monoclinic HfO2 (P2_1/c), P_O center, on the O site with 3 Hf neighbours at a mean 2.08 Å, net spin 1 μB at charge +6 and 0 μB at charge +5, in a metastable form at charge +5 by DFT-HSE06 (remark: it has rearranged away from the named sites; one charge is never the lowest (negative U); an unsure charge correction) => (+5/+6) level relative to the valence band maximum 1.36 eV, (+5/+6) level's depth below the conduction band minimum 4.36 eV